RPBE at r2SCAN's lattice predicts that B on Si's site next to interstitial Na in diamond cubic Si [Fd-3m] (charge 0, C3v symmetry) has a d_min(B–Si) at the defect (64-atom host supercell, 1 k-point) of 2.065 Å and a Na-B bond distance at the defect in the 64-site cell with one k-point of 2.360 Å.

HSE06 at r2SCAN's lattice predicts that the B interstitial in zinc-blende Si0.5Ge0.5 (ordered alloy, q = +1, C3v) (remark: the structure may be metastable in r2SCAN; further local modes may be missing) has a B-Si bond distance at the defect in the 64-site cell with one k-point of 2.002 Å.